oxygen vacancy near the a-HfO2/a-In2O3 interface, 4-coordinated site (all In) in amorphous In2O3, 4.2 Å away from interface 2
functional: HISS
remark: one site in one model; one charge is only metastable; the defect moves or rebonds away from this site; not converged with the cell's size; a lower structure may be missing; the same calculation in HSE06 missed its lab check
+2/0 CTL referenced to the VBM of amorphous In2O3: 4.16 eV